Computed values

Task: estimate the optB88-vdW result for Ba2Sr4Se3Te3 (C2/m) (remark: doubtful: it includes the strain energy of another functional's geometry).
Answer: energy of mixing from Ba2SeTe and Sr2SeTe in the R-3m structure 13.94 meV/atom